HfZrO4 in Pc, Ta on Hf's site, polar orthorhombic phase, Hf and Zr in alternate (001) planes, charge 0, spin 1/2, about C1 symmetry, nucleus: Zr with 7 O at 2.04 to 2.26 Å, 3.92 Å from the atom with the most spin by r2SCAN on HSE06 geometries (remark: hardly checked against measurements for such a metal; the isotropic part is numerically unsure by about 3 MHz; the isotropic part lacks core polarization; in a test radical the isotropic part was over 25% off the all-electron value) → isotropic ⁹¹Zr HFCC -3.38 MHz
monoclinic ZrO2, N_O-Ta_Zr associate, charge -1, spin 1/2, on the O site with 4 Zr at a mean 2.21 Å, about C1 symmetry, nucleus: Zr with 7 O at 2.05 to 2.29 Å, 3.48 Å from the atom with the most spin by HSE06 (remark: hardly checked against measurements for such a metal; the isotropic part is numerically unsure by about 3 MHz; the isotropic part lacks core polarization) → isotropic ⁹¹Zr HFCC -9.37 MHz